Calculated properties

Q: What does HSE06 on r²SCAN geometries give for an O atom (neighbours Ga at 1.83 Å (which has 3 O), Zn at 1.92 Å (4 O), In at 2.08 Å (5 O); 2.78 Å from the defect) at an O vacancy (charge +1; the missing O was bonded to 2 Ga and 1 Zn; nearest metals Ga at 1.6 Å, Zn at 1.7 Å, Ga at 2.1 Å, Zn at 3.6 Å and Zn at 3.6 Å) in amorphous InGaZnO4 generated with a cooling rate of 3 K/ps (remark: a learned potential made the glass; this form is never the stable one in HSE06)?
A: The s-orbital spin population in the atom's PAW sphere is 0.004 electrons and the p spin population ρp inside the atom's PAW sphere is 0.043 electrons.

Q: What does HSE06 on r²SCAN geometries give for an In atom (neighbours O at 2.08, 2.08, 2.09, 2.16 and 2.27 Å; nearest metal Zn at 2.96 Å; 4.05 Å from the defect) at interstitial H (charge 0; as H on metal; nearest metals Zn at 1.8 Å, Ga at 2.5 Å, Ga at 2.9 Å, Ga at 3.0 Å and Ga at 3.1 Å) in amorphous In-Ga-Zn oxide (In:Ga:Zn = 1:2:1) (remark: a learned potential made the glass; this form is never the stable one in HSE06)?
A: The s-orbital spin population in the atom's PAW sphere is -0.001 electrons, the p spin population ρp inside the atom's PAW sphere is 0.000 electrons and the on-site d spin population (PAW sphere) is 0.000 electrons.

Q: What does HSE06 on r²SCAN geometries give for an In atom (neighbours O at 2.11, 2.12, 2.13, 2.21 and 2.32 Å; nearest metal Zn at 3.10 Å; 2.49 Å from the defect) at an O vacancy (charge +1; the missing O was bonded to 2 In and 2 Zn; nearest metals Zn at 1.8 Å, In at 2.2 Å, In at 2.5 Å, Zn at 2.6 Å and Ga at 3.3 Å) in amorphous oxide with a metal composition of In:Ga:Zn = 1:1:2 (remark: a learned potential made the glass; this form is never the stable one in HSE06)?
A: The s-orbital spin population in the atom's PAW sphere is 0.016 electrons, the p spin population ρp inside the atom's PAW sphere is 0.009 electrons and the on-site d spin population (PAW sphere) is 0.005 electrons.

Q: What does HSE06 on r²SCAN geometries give for a Zn atom (neighbours O at 1.88, 1.91, 1.95 and 2.32 Å; nearest metal Ga at 2.95 Å; 4.86 Å from the defect) at an O vacancy holding one H (charge 0; as H on metal; the missing O was bonded to 1 Ga and 3 Zn; nearest metals Ga at 1.8 Å, Zn at 2.0 Å, Zn at 2.0 Å, Zn at 2.6 Å and In at 3.3 Å) in amorphous In-Ga-Zn oxide (In:Ga:Zn = 1:3:6) (remark: a learned potential made the glass; this form is never the stable one in HSE06)?
A: The s-orbital spin population in the atom's PAW sphere is 0.002 electrons, the p spin population ρp inside the atom's PAW sphere is 0.001 electrons and the on-site d spin population (PAW sphere) is 0.000 electrons.

Q: What does LAK on r²SCAN geometries give for an In atom (neighbours O at 2.03, 2.12, 2.13, 2.18 and 2.29 Å; nearest metal Ga at 3.13 Å; 4.57 Å from the defect) at an O vacancy holding one H (charge 0; as H on metal; the missing O was bonded to 2 In and 1 Ga; nearest metals Ga at 1.9 Å, In at 2.0 Å, In at 2.3 Å, Ga at 3.3 Å and Zn at 3.4 Å) in amorphous oxide with a metal composition of In:Ga:Zn = 3:2:1 (remark: a learned potential made the glass; it may ionize in a larger cell; this form is never the stable one in HSE06)?
A: The s-orbital spin population in the atom's PAW sphere is 0.003 electrons, the p spin population ρp inside the atom's PAW sphere is 0.002 electrons and the on-site d spin population (PAW sphere) is 0.001 electrons.

Q: What does LAK on r²SCAN geometries give for an In atom (neighbours O at 2.10, 2.11, 2.17, 2.18, 2.23 and 2.64 Å; nearest metal In at 3.24 Å; 3.74 Å from the defect) at an O vacancy holding one H (charge 0; as H on metal; the missing O was bonded to 1 In and 2 Ga; nearest metals Ga at 1.8 Å, Ga at 2.0 Å, In at 2.1 Å, Ga at 3.6 Å and Ga at 3.6 Å) in amorphous In-Ga oxide (In:Ga = 1:5) (remark: a learned potential made the glass; it may ionize in a larger cell; this form is never the stable one in HSE06)?
A: The s-orbital spin population in the atom's PAW sphere is 0.004 electrons, the p spin population ρp inside the atom's PAW sphere is 0.002 electrons and the on-site d spin population (PAW sphere) is 0.000 electrons.

Q: What does LAK on r²SCAN geometries give for a Zn atom (neighbours O at 1.93, 1.96, 2.03 and 2.17 Å; nearest metal Zn at 3.02 Å; 4.6 Å from the defect) at an O vacancy (charge +1; the missing O was bonded to 4 Zn; nearest metals Zn at 1.8 Å, Zn at 2.0 Å, Zn at 2.1 Å, Ga at 2.9 Å and Zn at 3.0 Å) in a-Ga-Zn-O (cation ratio Ga:Zn = 1:2) (remark: a learned potential made the glass; this form is never the stable one in HSE06)?
A: The s-orbital spin population in the atom's PAW sphere is 0.003 electrons, the p spin population ρp inside the atom's PAW sphere is 0.002 electrons and the on-site d spin population (PAW sphere) is 0.002 electrons.

Task: estimate the LAK on r²SCAN geometries result for a Ga atom (neighbours O at 1.82, 1.85, 1.86 and 1.91 Å; nearest metal Ga at 3.01 Å; 4.0 Å from the defect) at an O vacancy holding one H (charge 0; as H on metal; the missing O was bonded to 3 Ga; nearest metals Ga at 1.8 Å, Ga at 2.0 Å, Ga at 2.6 Å, Ga at 2.7 Å and Ga at 3.0 Å) in Ga2O3 in the amorphous phase (remark: a learned potential made the glass; it may ionize in a larger cell; this form is never the stable one in HSE06).
Answer: s-orbital spin population in the atom's PAW sphere 0.005 electrons, p spin population ρp inside the atom's PAW sphere -0.001 electrons and on-site d spin population (PAW sphere) 0.000 electrons

Q: What does r²SCAN give for an O atom (neighbours Zn at 1.93 Å (which has 4 O), Zn at 1.95 Å (4 O), Zn at 1.95 Å (4 O), Zn at 2.31 Å (5 O); 2.36 Å from the defect) with the most spin in its sphere at interstitial H (charge 0; as H on metal; nearest metals Zn at 1.8 Å, Zn at 2.0 Å, In at 2.4 Å, Zn at 2.6 Å and In at 3.0 Å) in amorphous In-Ga-Zn oxide (In:Ga:Zn = 1:1:4) (remark: a learned potential made the glass; the structure isn't a minimum in HSE06; this form is never the stable one in HSE06)?
A: The s-orbital spin population in the atom's PAW sphere is 0.005 electrons and the p spin population ρp inside the atom's PAW sphere is 0.194 electrons.

Task: estimate the LAK on r²SCAN geometries result for an In atom (neighbours O at 2.07, 2.10, 2.12, 2.22, 2.33 and 2.40 Å; nearest metal Ga at 2.98 Å; 5.49 Å from the defect) at an O vacancy (charge +1; the missing O was bonded to 2 In and 1 Ga; nearest metals In at 2.0 Å, In at 3.0 Å, Ga at 3.1 Å, Ga at 3.2 Å and Ga at 3.3 Å) in a-In-Ga-O (cation ratio In:Ga = 1:1) (remark: a learned potential made the glass; this form is never the stable one in HSE06).
Answer: s-orbital spin population in the atom's PAW sphere 0.002 electrons, p spin population ρp inside the atom's PAW sphere 0.001 electrons and on-site d spin population (PAW sphere) 0.001 electrons

Q: What does LAK on r²SCAN geometries give for an In atom (neighbours O at 2.14, 2.16, 2.17, 2.18, 2.22 and 2.28 Å; nearest metal Zn at 3.12 Å; 5.46 Å from the defect) at an O vacancy holding one H (charge 0; as H on metal; the missing O was bonded to 1 In and 3 Zn; nearest metals Zn at 2.0 Å, Zn at 2.2 Å, Zn at 2.3 Å, In at 2.4 Å and Zn at 2.7 Å) in a-In-Zn-O (cation ratio In:Zn = 1:2) (remark: a learned potential made the glass; it may ionize in a larger cell; this form is never the stable one in HSE06)?
A: The s-orbital spin population in the atom's PAW sphere is 0.001 electrons, the p spin population ρp inside the atom's PAW sphere is 0.000 electrons and the on-site d spin population (PAW sphere) is 0.000 electrons.

Task: estimate the HSE06 on r²SCAN geometries result for an H atom (neighbours Ga at 1.58 Å (which has 4 O), Zn at 2.09 Å (4 O); nearest O at 2.66 and 2.70 Å) at an O vacancy holding one H (charge 0; as H on metal; the missing O was bonded to 1 Ga and 3 Zn; nearest metals Zn at 1.4 Å, Ga at 1.8 Å, Ga at 3.2 Å, Zn at 3.4 Å and Ga at 3.6 Å) in amorphous oxide with a metal composition of In:Ga:Zn = 1:3:2 (remark: a learned potential made the glass; this form is never the stable one in HSE06).
Answer: s-orbital spin population in the atom's PAW sphere 0.000 electrons

Task: estimate the HSE06 on r²SCAN geometries result for an In atom (neighbours O at 2.11, 2.13, 2.14, 2.19 and 2.27 Å; nearest metal In at 3.12 Å; 5.43 Å from the defect) at an O vacancy holding one H (charge 0; as H on metal; the missing O was bonded to 4 In; nearest metals In at 1.9 Å, In at 2.3 Å, Zn at 2.6 Å, In at 2.8 Å and In at 2.9 Å) in amorphous oxide with a metal composition of In:Ga:Zn = 10:1:1 (remark: a learned potential made the glass; it may ionize in a larger cell; this form is never the stable one in HSE06).
Answer: s-orbital spin population in the atom's PAW sphere 0.003 electrons, p spin population ρp inside the atom's PAW sphere 0.000 electrons and on-site d spin population (PAW sphere) 0.000 electrons

Task: estimate the r²SCAN result for a Ga atom (neighbours O at 1.82, 1.83 and 1.84 Å; nearest metal Ga at 2.99 Å; 1.98 Å from the defect) with the most spin in its sphere at an O vacancy (charge +1; the missing O was bonded to 3 Ga; nearest metals Ga at 2.0 Å, Ga at 2.1 Å, Ga at 2.4 Å, Ga at 2.8 Å and Ga at 3.3 Å) in a-In-Ga-O (cation ratio In:Ga = 1:2) (remark: a learned potential made the glass; this form is never the stable one in HSE06).
Answer: s-orbital spin population in the atom's PAW sphere 0.078 electrons, p spin population ρp inside the atom's PAW sphere 0.085 electrons and on-site d spin population (PAW sphere) 0.010 electrons

Task: estimate the r²SCAN result for an O atom (neighbours Ga at 1.82 Å (which has 3 O), Zn at 2.01 Å (5 O), Zn at 2.02 Å (5 O), In at 2.40 Å (6 O); 2.68 Å from the defect) at an O vacancy (charge +1; the missing O was bonded to 2 In, 1 Ga and 1 Zn; nearest metals Ga at 1.8 Å, Zn at 2.0 Å, In at 2.5 Å, In at 3.0 Å and Ga at 3.5 Å) in amorphous oxide with a metal composition of In:Ga:Zn = 5:1:3 (remark: a learned potential made the glass; this form is never the stable one in HSE06).
Answer: s-orbital spin population in the atom's PAW sphere 0.003 electrons and p spin population ρp inside the atom's PAW sphere 0.056 electrons

Task: estimate the HSE06 on r²SCAN geometries result for an O atom (neighbours In at 2.08 Å (which has 4 O), In at 2.09 Å (6 O), Ga at 2.21 Å (6 O), In at 2.60 Å (7 O); 3.53 Å from the defect) at an O vacancy (charge +1; the missing O was bonded to 2 In and 2 Ga; nearest metals In at 1.8 Å, Ga at 2.0 Å, In at 2.3 Å, Ga at 2.8 Å and Ga at 3.4 Å) in a-In-Ga-O (cation ratio In:Ga = 2:1) (remark: a learned potential made the glass; it may ionize in a larger cell; this form is never the stable one in HSE06).
Answer: s-orbital spin population in the atom's PAW sphere 0.003 electrons and p spin population ρp inside the atom's PAW sphere 0.042 electrons

Task: estimate the HSE06 on r²SCAN geometries result for a Zn atom (neighbours O at 1.92, 1.97, 2.10 and 2.38 Å; H at 1.78 Å; nearest metal Zn at 2.72 Å; 1.78 Å from the defect) at interstitial H (charge 0; as H on metal; nearest metals Zn at 1.8 Å, Ga at 2.6 Å, Zn at 2.8 Å, In at 2.8 Å and In at 3.1 Å) in amorphous oxide with a metal composition of In:Ga:Zn = 4:2:3 (remark: a learned potential made the glass; the structure isn't a minimum in HSE06; this form is never the stable one in HSE06).
Answer: s-orbital spin population in the atom's PAW sphere 0.006 electrons, p spin population ρp inside the atom's PAW sphere 0.023 electrons and on-site d spin population (PAW sphere) 0.036 electrons

Task: estimate the HSE06 on r²SCAN geometries result for an In atom (neighbours O at 2.03, 2.12, 2.14, 2.21 and 2.24 Å; nearest metal Zn at 3.04 Å; 4.92 Å from the defect) at an O vacancy holding one H (charge 0; as H on metal; the missing O was bonded to 2 In and 2 Zn; nearest metals In at 2.0 Å, Zn at 2.1 Å, In at 2.2 Å, Zn at 2.3 Å and Zn at 3.0 Å) in a-In-Zn-O (cation ratio In:Zn = 1:1) (remark: a learned potential made the glass; it may ionize in a larger cell; this form is never the stable one in HSE06).
Answer: s-orbital spin population in the atom's PAW sphere 0.003 electrons, p spin population ρp inside the atom's PAW sphere 0.004 electrons and on-site d spin population (PAW sphere) 0.005 electrons

Q: What does HSE06 on r²SCAN geometries give for a Ga atom (neighbours O at 1.88, 1.89, 1.89 and 1.89 Å; nearest metal Ga at 2.99 Å; 1.97 Å from the defect) at an O vacancy (charge +1; the missing O was bonded to 3 Ga; nearest metals Ga at 1.8 Å, Ga at 2.0 Å, Ga at 2.3 Å, Ga at 3.2 Å and Ga at 3.7 Å) in a-Ga-Zn-O (cation ratio Ga:Zn = 5:1) (remark: a learned potential made the glass; this form is never the stable one in HSE06)?
A: The s-orbital spin population in the atom's PAW sphere is 0.013 electrons, the p spin population ρp inside the atom's PAW sphere is 0.014 electrons and the on-site d spin population (PAW sphere) is 0.007 electrons.

Task: estimate the HSE06 on r²SCAN geometries result for a Ga atom (neighbours O at 1.89, 1.95, 1.95, 1.95 and 2.01 Å; nearest metal Ga at 3.10 Å; 2.7 Å from the defect) at interstitial H (charge 0; as H on metal; nearest metals Zn at 1.8 Å, Ga at 2.6 Å, Ga at 2.7 Å, Ga at 2.8 Å and Ga at 2.9 Å) in a-Ga-Zn-O (cation ratio Ga:Zn = 1:1) (remark: a learned potential made the glass; this form is never the stable one in HSE06).
Answer: s-orbital spin population in the atom's PAW sphere -0.001 electrons, p spin population ρp inside the atom's PAW sphere -0.001 electrons and on-site d spin population (PAW sphere) 0.000 electrons